Computed values

| formula | symmetry | system | functional | remark | result | measured |
|---|---|---|---|---|---|---|
| La₂RuI₂ | #164 | - | DFT (PBE) | - | magnetic moment per atom 0.00 μ_B/atom | - |
| Th2MnSi3 | P6/mmm | - | r2SCAN meta-GGA | - | incompressibility 112 GPa | - |
| Ca₂TiReO₆ | #14 | - | r2SCAN+U | - | largest site-resolved magnetic moment 1.28 Bohr magnetons; net magnetization 0.00 T; min(E_non-FM) − E_FM -89 meV per magnetic atom | - |
| Ba₂InRuO₆ | #225 | - | r2SCAN meta-GGA | - | D_calc 7.02 g cm⁻³; E_compound − E_competing phases -46 meV atom⁻¹; E_coh 5.20 eV per atom | - |
| K₂PtC₂ | #194 | - | r2SCAN meta-GGA | - | magnetic moment per atom 0.00 μ_B/atom | - |
| RbTiCl₃ | #15 | - | r2SCAN+U+rVV10 | - | calculated minimum direct band gap 2.19 eV | - |
| half-Heusler LiAlSn | - | - | DFT (PBE) | - | formation energy -0.18 eV per atom | - |
| EuNiGaAl₃ | #63 | - | r2SCAN meta-GGA | - | D_calc 5.68 g cm⁻³; E_compound − E_competing phases 36 meV atom⁻¹; E_coh 3.93 eV per atom; D(E_F) 0.36 per eV per atom | - |
| thortveitite-type Mn₂P₂O₇ | - | - | HSE06 hybrid DFT | - | calculated minimum direct band gap 5.09 eV | - |
| ZrZn | #166 | - | r2SCAN meta-GGA | - | largest site-resolved magnetic moment 0.68 Bohr magnetons; net magnetization 0.06 T; Fermi-level spin polarization magnitude 3 %; min(E_non-FM) − E_FM 51 meV per magnetic atom | - |
| Ta₂VW₆As | #129 | without spin polarization | r2SCAN meta-GGA | - | V/N 16.2 Å³/atom | - |
| Th2Co2AlC | Immm | - | r2SCAN meta-GGA | - | formation energy -0.31 eV per atom | - |
| Rb₂AgFeF₆ | #225 | - | HSE06 hybrid DFT | - | calculated minimum direct band gap 3.77 eV; D_calc 4.44 g cm⁻³ | - |
| Fe2Se3 | Cc | - | HSE06 hybrid DFT | from a coarse k-mesh | mean AM spin splitting at the HSE06 level 0.034 eV | - |
| RbMnCrF6 | F-43m | - | r2SCAN+U | - | largest site-resolved magnetic moment 4.26 Bohr magnetons; net magnetization 0.70 T; min(E_non-FM) − E_FM 8 meV per magnetic atom | - |
| Ba₂HoOsO₆ | #225 | - | r2SCAN meta-GGA | - | formation energy -2.80 eV per atom | - |
| body-centered cubic Mo(310) slab | - | - | r2SCAN meta-GGA | - | E_vac − E_F 3.84 eV | work function = 4.13 eV ((310) face, relative to emitter average, field emission) |
| V₅Co₄Ge₄ | #121 | - | r2SCAN meta-GGA | - | magnetic moment per atom 0.08 μ_B/atom | - |
| Co2AsO6 | Pnnm | - | r2SCAN+U | - | magnetic moment per atom 0.11 μ_B/atom | - |
| KScO₂ | #166 | - | r2SCAN+rVV10 | - | magnetic moment per atom 0.00 μ_B/atom | - |
| FeTaO4 | P-421m | - | r2SCAN+rVV10 | - | formation energy -2.54 eV per atom | - |
| Sc₂Ir₃Cu₆Zn₆ | #139 | - | r2SCAN meta-GGA | - | incompressibility 152 GPa | - |
| Bi₂MgSe₄ | #166 | gap: HSE06, wavelength: 589, thickness: 500 | an independent-particle absorption spectrum (r2SCAN+rVV10, shifted to HSE06's gap) | - | calculated offset of the absorption edge above E_g 0.57 eV; polarization-dependent absorption edge shift 0.49 eV; optical absorption coefficient α at 589 nm 6.42 per μm; photovoltaic efficiency limit for an absorber thickness of 500 nm 21.3 % | - |
| Ho2OsIn6 | Fm-3m | - | a learned potential, on a structure that the potential relaxed and DFT didn't | - | V_MLIP (MLIP-relaxed geometry, not DFT-relaxed) 23.23 Å³/atom; MLIP formation energy (MLIP-relaxed structure, no DFT relaxation) -0.211 eV per atom; ΔE_MLIP vs. competing phases (MLIP-relaxed, not DFT-relaxed) 230 meV atom⁻¹ | - |
| ScCrN₂ | #12 | - | r2SCAN+rVV10 | - | largest site-resolved magnetic moment 2.35 Bohr magnetons; net magnetization 0.00 T; min(E_non-FM) − E_FM -131 meV per magnetic atom | - |
| KPd₃O₆ | #20 | - | DFT (PBE) | - | D_calc 3.81 g cm⁻³; E_compound − E_competing phases 232 meV atom⁻¹; E_coh 3.44 eV per atom; D(E_F) 0.43 per eV per atom | - |
| Tm3AuC | Pm-3m | - | r2SCAN meta-GGA | 4f moments left out | largest site-resolved magnetic moment 0.14 Bohr magnetons; net magnetization 0.12 T; Fermi-level spin polarization magnitude 39 % | - |
| Rb₂Li₃Mn₃O₈ | #16 | - | r2SCAN+U | - | formation energy -1.86 eV per atom | - |
| KCrBr₂F₂ | #15 | - | r2SCAN+U | - | D_calc 3.26 g cm⁻³; E_compound − E_competing phases 33 meV atom⁻¹ | - |
| Mn₄O₇ | #148 | - | PBEsol+DMFT at 600 K | - | proportion of states on the magnetic ions at that gap's poorer edge 60 % | - |
| NaNi2As2 | I4/mmm | - | r2SCAN meta-GGA | - | V/N 16.1 Å³/atom | - |
| Gd3PtAl5 | P-62m | - | r2SCAN meta-GGA | - | D_calc 7.05 g cm⁻³; E_compound − E_competing phases 27 meV atom⁻¹; E_coh 4.71 eV per atom; D(E_F) 0.28 per eV per atom | - |